Simulation summary

formula & symmetry & system & theory & remark & result \\
\hline
UCu2As2 & P-3m1 & (11-20) surface, 4.0 Å film & PBEsol & - & mean distance to the nearest neighbour 2.462 Å; distance between the film's outermost nuclei 2.346 Å; shortest distance between two atoms 2.381 Å \\
(100) VNi$_{3}$ surface & Pmmn, no. 59 & 6.1 Å thin film & LDA & doubtful: it includes the strain energy of another functional's geometry & surface energy 2.92 J/m² \\
IrSb & P63/mmc & (11-20) surface, 6.0 Å film & optPBE-vdW & doubtful: it includes the strain energy of another functional's geometry & surface energy 1.23 J/m² \\
ScIrAl2 & Cmcm & - & HSE06 & - & density of states within about 0.2 eV of the Fermi level 0.441 states/eV per atom \\